Computed values

| crystal | symmetry | case | theory | surface energy averaged over both terminations [J/m2] | mean tensile surface stress averaged over in-plane directions [N/m] |
|---|---|---|---|---|---|
| Ru2FeAl | Fm-3m | (100)-oriented surface, 2 Ru termination above FeAl and, on the other side, FeAl termination above 2 Ru | DFT (r2SCAN) | 2.94 | 1.0 |